methylated a-SiO₂ slab modeling SiOCH, bearing 2.8 Si-CH₃ groups and 1.4 OH groups per nm², bis(acetylacetonato)dicarbonylruthenium adsorbed, 1.45 nm² periodic slab model
functional: transition-state theory on optB88-vdW//r2SCAN+rVV10
remark: not checked against measurements; one patch of a glass that a learned potential made; the slab may have a lower form
activation energy for molecular desorption from the Arrhenius equation at 250 °C: 1.25 eV
log10 of the first-order rate constant for molecular desorption in s⁻¹ at 150 °C: 4.8
log10 of the first-order rate constant for molecular desorption in s⁻¹ at 250 °C: 7.7
log10 of the first-order rate constant for molecular desorption in s⁻¹ at 350 °C: 9.6
log10 of the first-order rate constant for molecular desorption in s⁻¹ at 450 °C: 11.0

the gas-phase ligand exchange SnCl2 + BH3 → SnHCl + BH2Cl
functional: PBE0-D3(BJ)//ωB97X-D3(BJ)
remark: not checked against measurements
298 K reaction enthalpy: 47.3 kJ mol⁻¹

amorphous form of Ga₂O₃, O atom (neighbours Ga at 1.88 Å (which has 3 O), Ga at 1.97 Å (5 O), Ga at 2.03 Å (4 O); 2.02 Å from the defect) at an O vacancy holding one H (charge 0; as H on metal; the missing O was bonded to 3 Ga; nearest metals Ga at 1.8 Å, Ga at 1.8 Å, Ga at 1.9 Å, Ga at 3.1 Å and Ga at 3.7 Å)
functional: HSE06 on r2SCAN geometries
remark: a learned potential made the glass; this form is never the stable one in HSE06
s-channel spin population in the atom's projector augmented-wave sphere: 0.006 electrons
spin-up minus spin-down p occupancy of the atom's PAW sphere: 0.039 electrons

amorphous In-Zn oxide (In:Zn = 1:3), Zn atom (neighbours O at 1.99, 1.99 and 1.99 Å; H at 1.62 Å; nearest metal Zn at 2.91 Å; 1.62 Å from the defect) at interstitial H (charge -1; as H on metal; nearest metals Zn at 1.6 Å, Zn at 1.8 Å, In at 2.2 Å, Zn at 2.6 Å and Zn at 3.4 Å)
functional: r2SCAN ΔSCF
remark: not checked against measurements; a learned potential made the glass; usually not the lowest form at this charge; includes a lasting rearrangement of the glass; without the cell's charged background, about 0.2 eV higher per unit of positive charge
Zn 2p core-level shift (CLS) from the mean Zn binding energy in the pristine film: 0.29 eV

amorphous mixed oxide of indium, gallium and zinc in the atomic proportions 1:1:4, O atom (bonded to 2 In and 2 Zn at 2.04 to 2.18 Å), quenched sample no. 1, free of defects
functional: HSE06 on r2SCAN geometries
remark: such values missed their lab check; a learned potential made the glass; the sign means little, as η is near 1
C_Q(¹⁷O): 2.78 MHz

aluminum (Fm3̄m), Ga on Al's site at the coherent twin boundary on (111)
functional: r2SCAN (VASP)
net atomic charge of Ga from Bader analysis, site nearest the fault plane: -0.8 e
distance from Ga on the site closest to the fault plane to its nearest Al neighbor: 2.828 angstrom
Ga off-site displacement (site nearest the fault plane): 0.00 angstrom
Bader charge on Ga in the bulk-like region far from the fault: -0.8 e
d_min(Ga–Al) far from the fault: 2.831 angstrom
distance of the Ga atom from its ideal site in the bulk-like region far from the fault: 0.00 angstrom

bare Ru(0001), bis(ethylcyclopentadienyl)ruthenium adsorbed on a full inhibitor layer of butanal (bound by butanal → C4H7O* + ½ H2; 3.8 per nm²), 1.57 nm² cell
functional: transition-state theory on optB88-vdW//r2SCAN+rVV10
remark: not checked against measurements; with estimated vibrations
activation energy for molecular desorption from the Arrhenius equation at 250 °C: 0.85 eV
log10 of the first-order rate constant for molecular desorption in s⁻¹ at 150 °C: 8.1
log10 of the first-order rate constant for molecular desorption in s⁻¹ at 250 °C: 10.0
log10 of the first-order rate constant for molecular desorption in s⁻¹ at 350 °C: 11.3

B2 MgTl (Pm-3m), r2SCAN structure
functional: LAK + Boltzmann transport with a constant mean free path
remark: not checked against measurements
transverse orbital magnetoresistance Δρ/ρ at Bλ = 100 T nm (averaged over three axes): 1.7 %
transverse orbital magnetoresistance Δρ/ρ at Bλ = 1000 T nm (averaged over three axes): 41 %
orbital Δρ/ρ (B ∥ I, three-axis average, Bℓ = 100 T nm): 0.79 %
orbital Δρ/ρ (B ∥ I, three-axis average, Bℓ = 1000 T nm): 14 %

Ti(NH3)Cp adsorbed on N/Ti-terminated TiN(100)
functional: optB88-vdW//rev-vdW-DF2
remark: the same calculation in rev-vdW-DF2 missed its lab check
E_form using solid Ti and CH₄, NH₃ and H₂ gases as references: 3.98 eV

ZnEt2 adsorbed on a free monolayer of WS2, undissociated, 0.72 molecules/nm²
functional: r2SCAN+rVV10
surface deformation energy: 0.00 eV
adsorbate strain energy (distortion/interaction analysis): 0.01 eV
adsorbate-surface interaction energy E_int at the adsorbed geometry: -0.51 eV
ΔE_c,nl on adsorption (nonlocal dispersion term): -0.37 eV

InGaZnO₄ in a low-density amorphous state at 5.24 g/cm³, O atom (bonded to 2 Ga and 1 Zn; 2.99 Å from the defect) at an O vacancy (charge 0; the missing O was bonded to 2 In and 2 Zn; nearest metals In at 1.7 Å, Zn at 1.9 Å, In at 2.1 Å, Zn at 2.1 Å and Ga at 3.4 Å)
functional: r2SCAN meta-GGA
remark: not checked against measurements; a learned potential made the glass; with the core hole its sign may differ
O 1s BE shift (initial state only) vs. mean O BE of the defect-free film: -0.45 eV
initial-state oxygen 1s core-electron binding energy minus that of the same atom without the defect: 0.16 eV

Te⁻ + F channel of DEA to gaseous TeF
functional: r2SCAN-D4//ωB97X-D3(BJ)
remark: not checked against measurements
thermochemical reaction threshold ΔE(0 K): 1.59 eV

single Si antisite atom on the Ta sublattice, 3.3 Å beneath the Si-terminated (101̄2) surface of TaSi₂
functional: RPBE on rescaled rev-vdW-DF2 geometries
remark: the same calculation in rev-vdW-DF2 missed its lab check on pure metals; metastable, as a structure with a displaced host atom lies lower
formation energy of substitutional Si on the Ta site (referenced to the elemental solids): 3.44 eV
energy of the impurity at this site relative to the same kind of site 4.2 Å deep (negative means more stable here): -0.46 eV

Cu(110) surface carrying 8.4 adsorbed nitrogen atoms per nm², with no termination before adsorption, in-plane supercell area: 0.72 nm2
functional: r2SCAN+rVV10
remark: a rebuilt layer, which a real surface needn't reach
mean net atomic charge (Bader) before modification, surface Cu that gains 2 added N neighbours: -0.01 e
mean QTAIM (Bader) atomic charge of surface Cu in the modified surface, 2 added N attached: 0.54 e
mean interatomic distance, prior to modification, along the Cu–Cu back bonds that stay intact, for surface Cu binding 2 added N: 2.482 angstrom
average length of the unbroken Cu–Cu back bonds after surface modification, for surface Cu atoms with 2 added N attached: 2.617 angstrom

InP (F-43m) at 6.25% Ge occupancy of the P site (1.2×10²¹ Ge atoms per cm³), neutral dopant repeated periodically, cell clamped at the dopant-free r2SCAN+rVV10 lattice, SO coupling ignored
functional: HSE06 on r2SCAN geometries
remark: this method missed its lab check
calculated doping-induced band gap change between the host-like band edges: -0.170 eV

Zn–O bond scission in Zn(OH)(H₂O)₂–OGa(OH)₂(H₂O) by the HF₂⁻ ion in water (cluster model of In-, Ga-, Zn- or Sn-based oxides like IGZO or ITO), 3 added explicit waters, c(etchant) = 1 mol/L, via initial addition of the new group to the metal
functional: r2SCAN-D4/SMD//B3LYP-D4
remark: this method missed its lab check; includes the metal's uptake of water; the metal may hold too few waters; forms with a further bridge, which can be much lower, were left out
Gibbs free energy of the reactant complex relative to the separated reactants at 25 °C: -26.2 kJ mol⁻¹
Gibbs free energy of the first transition state (Zn-F bond formation) relative to the separated reactants at 25 °C: -14.2 kJ mol⁻¹
relative free energy ΔG of IM1 at 25 °C (bond still intact, new ligand other than water at the metal centre, separated reactants taken as zero): -27.6 kJ mol⁻¹
Gibbs energy at 25 °C of the second transition state, where the zinc–fluorine bond forms, referenced to infinitely separated reactants: -14.7 kJ mol⁻¹
ΔG(separated reactants → Int2) at 25 °C, with the bond still intact and a new ligand other than water on the metal: -24.3 kJ mol⁻¹
relative Gibbs energy of TS3 (Zn-O scission, 25 °C, separated reactants = 0): -15.3 kJ mol⁻¹

pseudomorphic V on Rh(100)
functional: RPBE
remark: the same calculation in r2SCAN+rVV10 missed its lab check on wetting
energy per atom to add ML 1, referenced to strain-free bulk metal (negative if wetting): -0.06 eV
Δγ for the first monolayer, bulk-metal reference: -0.12 J m-2
average energy per atom to desorb the whole first monolayer as free atoms: 4.89 eV
energy change per atom on swapping the first monolayer with the substrate's outermost layer: -1.18 eV

solution equilibrium [MoO₄]^2- + C₂H₂O₄ <=> [MoO₃(C₂O₄)(H₂O)]^2- with water as the solvent, ligand, in any protonation state: oxalate
functional: PBE0-D3(BJ)/SMD//B3LYP-D4 with 12 explicit outer waters
remark: not checked against measurements, and ωB97M-V/SMD's mean absolute error on binding constants is 1.8 log units
logarithm of the equilibrium constant (log_10 K) at 25 °C: 5.6

HfO₂:Be (Pca2₁, 3.12% cation-site substitution, 1.56% of O sites vacant for charge balance), (001)-oriented film at 0% biaxial strain, single Hf₃₁BeO₆₃ special quasirandom structure
functional: r2SCAN+rVV10
mean atomic charge of Be from Bader analysis: 1.76 e
mean atomic charge of Hf from Bader analysis: 2.73 e
mean atomic charge of O from Bader analysis: -1.37 e

wurtzite ZnO with Se on 4.17% of the anion sites, stress-free, Zn48O46Se2 cell
functional: HSE06 hybrid DFT
remark: the same calculation in r2SCAN+rVV10 missed its lab check
ε_∞,⊥: 3.89
high-frequency dielectric constant parallel to the c axis: 4.00

amorphous mixed oxide of indium, gallium and zinc in the atomic proportions 10:1:1, O atom (bonded to 3 In at 2.09 to 2.18 Å), quenched sample no. 2, free of defects
functional: HSE06 on r2SCAN geometries
remark: such values missed their lab check; a learned potential made the glass
C_Q(¹⁷O): 5.44 MHz

NH₃ on Si/Ti-terminated Ti₅Si₃(0001)
functional: r2SCAN+rVV10//rev-vdW-DF2
remark: the same calculation in rev-vdW-DF2 missed its lab check; run without spin, with rev-vdW-DF2's change with spin added; the program warned about an electronic state
energy of adsorption (negative = exothermic): -1.37 eV

diamond cubic silicon, (Se_Si–Clᵢ) defect complex, charge +1, Cs symmetry, local vibrational mode: the only one, mainly a stretch of Si-Cl
functional: HSE06 at r2SCAN's lattice
harmonic vibrational frequency (64-site supercell, single k-point): 566 1/cm

isolated neutral He–Rb diatomic system, lowest unrestricted SCF solution located
functional: scalar-relativistic r2SCAN
spin-squared expectation value ⟨S²⟩ at 0.7 Å: 0.76
spin-squared expectation value ⟨S²⟩ at 0.8 Å: 0.75
spin-squared expectation value ⟨S²⟩ at 0.9 Å: 0.75
spin-squared expectation value ⟨S²⟩ at 1 Å: 0.75
spin-squared expectation value ⟨S²⟩ at 1.1 Å: 0.75
spin-squared expectation value ⟨S²⟩ at 1.2 Å: 0.75

3C-silicon carbide (F4̄3m), Zr_C defect, neutral, off-site Zr, vacancy–interstitial-like, defect concentration 1×10²⁰ cm⁻³
functional: PBEsol (partly with r2SCAN force constants) + T-matrix and Boltzmann transport
remark: the same calculation in r2SCAN missed its lab check; from a small supercell, whose images affect the defect strongly
average mass-only phonon-defect scattering rate at 2 THz: 0.75 ns⁻¹
average mass-only phonon-defect scattering rate at 3 THz: 5.6 ns⁻¹
average mass-only phonon-defect scattering rate at 4 THz: 35 ns⁻¹
average mass-only phonon-defect scattering rate at 6 THz: 290 ns⁻¹
average mass-only phonon-defect scattering rate at 8 THz: 84 ns⁻¹
average mass-only phonon-defect scattering rate at 12 THz: 77 ns⁻¹

indium phosphide (F4̄3m), Frank partial of interstitial type, partial with b = 1/3⟨111⟩ bounding a (111) stacking fault, ξ ∥ ⟨110⟩, lowest-energy core of those found, dipole supercell with cores 21 Å apart
functional: HSE06 on r2SCAN geometries
remark: not checked against measurements; the cell has little or no gap, so it may not be converged
total energy per unit length of dislocation line, E_core + E_el + E_SF, In/P core average: 0.878 eV/Å

gas-phase dissociative electron attachment e⁻ + Hmmp → CH3OCH2C(CH3)2⁻ (as loosely held pieces) + OH, parent molecule: 1-methoxy-2-methyl-2-propanol
functional: ωB97M-V//ωB97X-D3(BJ)
remark: not checked against measurements
thermochemical reaction threshold ΔE(0 K): 3.03 eV

Mo(110) surface carrying 7.2 adsorbed sulfur atoms per nm², with no termination before adsorption, removal of one surface atom as Mo(g), in-plane supercell area: 0.84 nm2
functional: r2SCAN+rVV10
remark: not checked against measurements; an upper bound
removal energy at the easiest site found, with any ligands taken from the surface: 7.11 eV

beta-silicon nitride (P6₃/m), (C_Si–Oᵢ) defect complex, charge -2, C1 symmetry, local vibrational mode: the highest of 2 found about its light atoms, shared by the defect's O and C
functional: PBEsol at r2SCAN's lattice
remark: further local modes may be missing
ω_harm: 1603 1/cm

cubic boron arsenide, Mo_B defect, charge state -1, free-carrier scattering neglected
functional: r2SCAN + T-matrix and Boltzmann transport
remark: this method missed its lab check on dopants that give free carriers
lattice thermal conductivity (LTC) with 1 × 10^17 defects/cm^3 at T = 300 K: 1410 W/m-K
lattice thermal conductivity at 300 K for a defect concentration of 1 × 10¹⁸ cm⁻³: 1150 W/m-K
300 K lattice thermal conductivity at a defect density of 1E19 cm-3: 489 W/m-K
lattice thermal conductivity (LTC) with 1 × 10^20 defects/cm^3 at T = 300 K: 129 W/m-K
k_L (300 K, defect conc. 1e21 cm⁻³): 41.8 W/m-K

CH₃Cl* on Si-terminated NbSi₂(101̄2)
functional: optB88-vdW//rev-vdW-DF2
remark: the same calculation in rev-vdW-DF2 missed its lab check on binding energies
Gibbs adsorption energy within the harmonic approximation at 200 °C and 10 Pa: 0.68 eV
Gibbs adsorption energy within the harmonic approximation at 300 °C and 10 Pa: 0.90 eV
Gibbs adsorption energy within the harmonic approximation at 400 °C and 10 Pa: 1.11 eV

bare hexagonal La2O3(0001), surface O atom (bonded to 4 La; 1.0 Å below the adsorbate-free surface's top heavy atom) beside the adsorbed product of the step Hf(NMe2)4 → Hf(NMe2)3* + NMe2*, coverage 0.83 per nm²
functional: PBEsol ΔSCF on r2SCAN+rVV10 geometries
remark: its lab check passed, but had no case like this; the product may have lower forms; a little less sure, as it converged slowly
E_B(O 1s) (adsorbate-free surface E_vac = 0, calibrated to one experimental line): 533.25 eV